r2SCAN+rVV10 run on one Na atom on substrate-free graphene with a V_6 hole (one C6 ring removed) and one F attached to each of its 6 rim atoms, where the atom settles on the sheet (remark: this method missed its lab check) finished: normal distance to the central plane of the 2D layer = 1.00 Å
r2SCAN+rVV10 run on one W atom on free-standing monolayer 1H-MoS2 with two S vacancies, one in each face and as close as they can be, at 2% biaxial tension, where it lands (remark: this method missed its lab check) finished: normal distance to the central plane of the 2D layer = 1.41 Å
r2SCAN+rVV10 run on one Pb atom on free-standing pristine monolayer 1T-HfS2, at the transition state for passing through finished: normal distance to the central plane of the 2D layer = 1.22 Å, Bader charge of Pb = 0.35 e, μ_Pb (Hirshfeld) = 0.00 μ_B, total magnetization = 0 μ_B, r_min(Pb–S) = 2.60 Å, r_min(Pb–Hf) = 2.81 Å
r2SCAN+rVV10 run on Co adatom on a free-standing 1T-PtSe2 monolayer with a nearest-neighbour Se divacancy across the layer, one vacancy in the top and one in the bottom face, where the atom settles on the sheet (remark: this method missed its lab check) finished: normal distance to the central plane of the 2D layer = 1.13 Å
r2SCAN+rVV10 run on single Cu atom on free-standing pristine h-BN monolayer, where the atom settles on the sheet (remark: this method missed its lab check) finished: normal distance to the central plane of the 2D layer = 2.12 Å
r2SCAN+rVV10 run on one Ni atom on free-standing single-layer 1H-MoS2 with 3 vacant S columns around one ring, where the atom settles on the sheet (remark: this method missed its lab check) finished: normal distance to the central plane of the 2D layer = 1.52 Å
r2SCAN+rVV10 run on single Al atom on a freestanding h-BN monolayer with a tetravacancy made by removing one nitrogen atom and its three nearest neighbours, where the atom settles on the sheet (remark: this method missed its lab check) finished: normal distance to the central plane of the 2D layer = 0.02 Å
r2SCAN+rVV10 run on Co on free-standing 1L h-BN with an H-passivated single-ring hexavacancy, one H on each of its 6 edge atoms, where the atom settles on the sheet (remark: this method missed its lab check) finished: normal distance to the central plane of the 2D layer = 1.54 Å
r2SCAN+rVV10 run on Ta adatom on a free-standing 1T-HfS2 monolayer with a nearest-neighbour S divacancy across the layer, one vacancy in the top and one in the bottom face, where the atom settles on the sheet (remark: this method missed its lab check) finished: normal distance to the central plane of the 2D layer = 1.77 Å
r2SCAN+rVV10 run on Pt adatom on free-standing monovacancy graphene (one C atom missing), at the saddle point for penetration through the sheet finished: normal distance to the central plane of the 2D layer = 0.30 Å, Bader charge of Pt = 0.36 e, μ_Pt (Hirshfeld) = 0.00 μ_B, total magnetization = 0 μ_B, r_min(Pt–C) = 1.81 Å, distortion energy of the sheet = 2.77 eV
r2SCAN+rVV10 run on Ru adatom on a free-standing 1T-HfS2 monolayer with a nearest-neighbour S divacancy across the layer, one vacancy in the top and one in the bottom face, where the atom settles on the sheet (remark: this method missed its lab check) finished: normal distance to the central plane of the 2D layer = 1.55 Å
r2SCAN+rVV10 run on one Hf atom on defect-free freestanding single-layer GaSe, at its energetically most favourable site (remark: a lower state that displaces an atom of the sheet isn't counted) finished: normal distance to the central plane of the 2D layer = 0.00 Å, Bader charge of Hf = 1.28 e, μ_Hf (Hirshfeld) = 0.00 μ_B, total magnetization = 0 μ_B, r_min(Hf–Ga) = 2.66 Å, r_min(Hf–Se) = 3.07 Å